Calculations on Mn$_{2}$Rh (Cmcm) with DFT-r2SCAN (remark: not an altermagnet) yield a spin polarisation of a current along its best direction of 0.00 %, a largest altermagnetic splitting of 0.00 eV and a mean altermagnetic splitting of 0.000 eV.